First-principles data

Within r2SCAN+rVV10, a surface O atom (bonded to 2 Hf, and to Hf of the adsorbate; 0.7 Å below the adsorbate-free surface's top heavy atom; one of 2 alike) beside the adsorbed product of the step O-Hf(NMe2)3* + H2O → O-Hf(NMe2)2(OH)* + HNMe2 (earlier: Hf(NMe2)4 binds at O-H and loses NMe2 as HNMe2) on hydroxylated monoclinic HfO2(001), with 7.6 bridging OH per nm² (coverage 0.95 per nm²) (remark: the product may have lower forms) is found to have a minimum bond distance r_min(O–Hf) of 2.02 Å, a longest O-Hf bond distance of 2.16 Å and a d(O–Hf_ads) of 2.17 Å.